DFT-PBE predicts that hexagonal silica (SiO₂) in No. 181 has an energy of formation of -2.80 eV/atom. When SiO2 (phase not stated) is measured, the formation enthalpy is -910.9 kJ/mol (298.15 K, solid).
PBE+D3(BJ) predicts that trigonal ordered MoS₀.₅Se₁.₅ in No. 156 (biaxial ε∥ = -1.5%, (0001) plane) (remark: without LO-TO splitting) has a top optical phonon of 438 cm-1.
PW91 predicts that rhombohedral ordered CdS₀.₅Se₀.₅ in No. 166 (remark: doubtful) has a density of states within about 0.2 eV of the Fermi level of 0.107 states/eV per atom.
PBE+U gives triclinic Na₁₁Li₃Ni₂O₉ in No. 1 a largest spin moment on one atom of 1.790 μB.